Simulation summary

H diffusion along the coincidence interface of Rh(111) with TiN(001), matched at 16:11 surface cells, rotated by 4.3°, TiN strained by 2.4% and -0.8% / r²SCAN (remark: this method missed its lab check; an idealized interface) / energy of the substitutional H above the most stable state of H there: 0.83 eV / energy of the interstitial H above the most stable state of H there: 0.00 eV
H diffusion along the Σ5 (210)[001] symmetric tilt grain boundary in fcc Al / r²SCAN (remark: this method missed its lab check) / energy of the substitutional H above the most stable state of H there: 0.23 eV / energy of the interstitial H above the most stable state of H there: 0.00 eV